Calculated properties

Within r2SCAN on HSE06 geometries, Te on O's site in monoclinic ZrO2 (P21/c) (charge +1, spin 1/2, on the O site with 3 Zr at a mean 2.09 Å, about C1 symmetry, nucleus: O with 4 Zr at 2.09 to 2.38 Å, 2.87 Å from the atom with the most spin) (remark: this charge is never the stable one) is found to have a quadrupolar coupling constant χ of oxygen-17 of -1.09 MHz and a Voronoi atomic spin population ρ of 0.014 electrons.
Iridium at an interstitial site (Ir_i) in α-aluminum(III) oxide (charge 0, spin 1/2, about C1 symmetry, nucleus: O with 4 Al at 1.90 to 2.00 Å and 1 Ir at 2.48 Å, 2.48 Å from the atom with the most spin) was studied in PBEsol on HSE06 geometries (remark: this charge is never the stable one; the sign means little, as η is near 1), where its quadrupolar coupling constant χ of oxygen-17 equals -1.21 MHz.
Si on Hf's site next to interstitial H in HfO2 (Pca21) (charge 0, spin 1/2, about C1 symmetry, nucleus: O with 1 Si at 1.64 Å and 2 Hf at 2.19 to 2.21 Å, 1.64 Å from the atom with the most spin) was studied in r2SCAN on HSE06 geometries (remark: this charge is never the stable one; the electron may be partly the host's own; the sign means little, as η is near 1), where its quadrupolar coupling constant χ of oxygen-17 equals -2.83 MHz.
Within r2SCAN on HSE06 geometries, a lanthanum–lanthanum defect pair (LaHf–LaHf) in zircon-type hafnium(IV) silicate (charge -1, spin 1/2, about C2h symmetry, nucleus: O with 1 Si at 1.62 Å and 2 Hf at 2.06 to 2.33 Å, 6.27 Å from the atom with the most spin, mean of 2 alike) is found to have a quadrupolar coupling constant χ of oxygen-17 of -2.56 MHz and a Voronoi atomic spin population ρ of 0.027 electrons.